Calculated properties

MgB2C2 (Pnnm) by SOGGA → heat of formation -0.10 eV/atom
Ti6Al2N (Fm-3m) by MS-PBEl → heat of formation -0.62 eV/atom
TiAl5 (R-3c) by DFT (LDA) → heat of formation -0.22 eV/atom
Ir2NiCuAl4 (Cmmm) by DFT (r2SCAN) → heat of formation -0.74 eV/atom